Computed values

Within r2SCAN meta-GGA, the (10-10) surface of Ca2IrGa3 intermetallic (P63/mmc) (remark: on (10−10), C next to Ca, H to Ca and Ga) is found to have a CH4 dissociation barrier starting from the gas-phase molecule at the r2SCAN level of 0.92 eV, a dissociation barrier of adsorbed CH4 (r2SCAN) of 1.07 eV and a r2SCAN TS energy for CH4 dissociation relative to the gas-phase molecule and clean surface of 0.92 eV.
the (201) LaMgAl3C2N2 surface (C2/m) was studied in r2SCAN meta-GGA (remark: on (201), C next to La, H to La and N), where its CH4 dissociation barrier starting from the gas-phase molecule at the r2SCAN level equals 0.51 eV, its dissociation barrier of adsorbed CH4 (r2SCAN) equals 0.69 eV and its r2SCAN TS energy for CH4 dissociation relative to the gas-phase molecule and clean surface equals 0.51 eV.